First-principles data

1. C3H6N6O (P21/c): r2SCAN+rVV10 C 2p PDOS per atom integrated over occupied states 2.8, C 2p-band center vs. VBM (occupied states) -5.28 eV, H 1s PDOS per atom integrated over occupied states 0.6, H 1s-band center vs. VBM (occupied states) -5.13 eV, O 2p PDOS per atom integrated over occupied states 4.3, O 2p-band center vs. VBM (occupied states) -3.68 eV
2. TlK2Rb3Br6 (C2/m, monoclinic): r2SCAN+rVV10 Rb 4p PDOS per atom integrated over occupied states 6.0, Rb 4p-band center vs. VBM (occupied states) -9.41 eV, K 3p PDOS per atom integrated over occupied states 6.0, K 3p-band center vs. VBM (occupied states) -12.09 eV, Tl 6s PDOS per atom integrated over occupied states 2.0, Tl 6s-band center vs. VBM (occupied states) -3.18 eV
3. ZnRu2Y5 (I4/mcm, tetragonal): r2SCAN meta-GGA Y 4d PDOS per atom integrated over occupied states 2.0, occupied Y 4d band center relative to the Fermi level -1.73 eV, Ru 4d PDOS per atom integrated over occupied states 7.6, occupied Ru 4d band center relative to the Fermi level -1.92 eV, Zn 3d PDOS per atom integrated over occupied states 9.9, occupied Zn 3d band center relative to the Fermi level -7.06 eV
4. PdCa3Si3 (Cmcm, orthorhombic): r2SCAN meta-GGA Pd 4d PDOS per atom integrated over occupied states 9.4, occupied Pd 4d band center relative to the Fermi level -3.52 eV, Si 3p PDOS per atom integrated over occupied states 3.6, occupied Si 3p band center relative to the Fermi level -2.50 eV
5. In4AgSr5 (P4/mmm, tetragonal): r2SCAN meta-GGA Ag 4d PDOS per atom integrated over occupied states 9.9, occupied Ag 4d band center relative to the Fermi level -4.72 eV, In 5s PDOS per atom integrated over occupied states 1.6, occupied In 5s band center relative to the Fermi level -5.16 eV, In 5p PDOS per atom integrated over occupied states 2.7, occupied In 5p band center relative to the Fermi level -1.21 eV
6. Pd2KRb3As2 (Pm, monoclinic): r2SCAN+rVV10 As 4s PDOS per atom integrated over occupied states 1.7, occupied As 4s band center relative to the Fermi level -10.05 eV, As 4p PDOS per atom integrated over occupied states 4.3, occupied As 4p band center relative to the Fermi level -1.75 eV
7. K2AgPbBr6 (P21/c): r2SCAN+rVV10 Pb 6p PDOS per atom integrated over occupied states 1.5, Br 4p PDOS per atom integrated over occupied states 5.5, occupied Br 4p band center relative to the Fermi level -2.03 eV
8. Ga4Zn3NiCa2 (P-4m2, tetragonal): r2SCAN meta-GGA Ni 3d PDOS per atom integrated over occupied states 8.9, occupied Ni 3d band center relative to the Fermi level -1.66 eV, Zn 3d PDOS per atom integrated over occupied states 9.9, occupied Zn 3d band center relative to the Fermi level -7.66 eV, Ga 4s PDOS per atom integrated over occupied states 1.5, occupied Ga 4s band center relative to the Fermi level -6.46 eV
9. TaNbNiP (P21/m): r2SCAN meta-GGA Ta 5d PDOS per atom integrated over occupied states 4.1, occupied Ta 5d band center relative to the Fermi level -2.76 eV, Nb 4d PDOS per atom integrated over occupied states 4.4, occupied Nb 4d band center relative to the Fermi level -2.80 eV, Ni 3d PDOS per atom integrated over occupied states 8.7, occupied Ni 3d band center relative to the Fermi level -2.71 eV
10. Ir5CrTi6 (Cmmm, orthorhombic): r2SCAN meta-GGA Ti 3d PDOS per atom integrated over occupied states 2.8, occupied Ti 3d band center relative to the Fermi level -3.06 eV, Cr 3d PDOS per atom integrated over occupied states 5.4, occupied Cr 3d band center relative to the Fermi level -1.65 eV, Ir 5d PDOS per atom integrated over occupied states 7.9, occupied Ir 5d band center relative to the Fermi level -4.06 eV
11. GaMn3Cr2 (P4/mmm, tetragonal): r2SCAN meta-GGA Ga 4p PDOS per atom integrated over occupied states 2.8, occupied Ga 4p band center relative to the Fermi level -3.83 eV
12. LaIrIn4 (Cmcm): r2SCAN meta-GGA La 5d PDOS per atom integrated over occupied states 2.2, occupied La 5d band center relative to the Fermi level -2.30 eV, La 4f PDOS per atom integrated over occupied states 0.2, occupied La 4f band center relative to the Fermi level -1.41 eV, Ir 5d PDOS per atom integrated over occupied states 8.1, occupied Ir 5d band center relative to the Fermi level -2.44 eV